Compound, Space group, Case, Functional, Remark, Result
ZrTiGe2O8, Immm, -, r²SCAN, -, lattice constant a 5.967 Å; lattice constant b 6.450 Å; lattice constant c 6.578 Å; density 5.409 g/cm³; mean distance to the nearest neighbour 1.926 Å
Rb2ZnGeSe4, I-42m, -, r2SCAN+rVV10, -, volume 27.5 Å³ per atom
KSbTe2, P4mm, -, r²SCAN, without LO-TO splitting, top optical phonon 208 cm⁻¹
CsInCl2, "R-3m, no. 166", -, mBEEF, -, calculated smallest direct gap 3.793 eV
TiSi3O8, "Cmmm, no. 65", -, G0W0+BSE, -, binding energy of the lowest direct exciton 0.741 eV; refractive index at 589 nm with excitons 1.992
ZrPtGa, P63/mmc, -, PET-MAD-S 1.6 (machine-learned potential), without LO-TO splitting, top optical phonon 253 cm⁻¹
Nb3Ni2, "I4/mmm, no. 139", -, r²SCAN, -, "resistivity times mean free path, ρλ (along c) 17.21 10⁻¹⁶ Ω m²"
Zn2AlNO2, Cmc21, -, r²SCAN, -, mean electron mass 0.27 electron masses
YSc2InN4, "Pmm2, no. 25", "(010) biaxial strain, ε = -2%", optPBE-vdW, -, volume 12.5 Å³ per atom
GaAlIn3BAs6, "Cm, no. 8", -, r²SCAN, doubtful: the gap is so narrow that the bands may be inverted, mean electron mass 0.06 electron masses
RbY2TlTe4, "P-6m2, no. 187", -, SCAN, doubtful: it includes the strain energy of another functional's geometry, energy of formation -1.39 eV per atom
Bi2Te5, "C2/m, no. 12", -, LDA, -, lowest optical phonon at the zone centre (negative if imaginary) 26.33 cm⁻¹
TiCo2Al2, "I4/mmm, no. 139", at 6 GPa, EAM (force field), without LO-TO splitting, top optical phonon 330 cm⁻¹
LaYIrPd, "F-43m, no. 216", -, HSE06, -, calculated band gap 0.00 eV
Cs2KInI4, "P2/m, no. 10", -, r²SCAN, -, calculated band gap 3.20 eV
ordered Mg0.2Zn0.8S, "R3m, no. 160", -, r²SCAN, -, hole mass (harmonic mean over directions) 0.499 m_e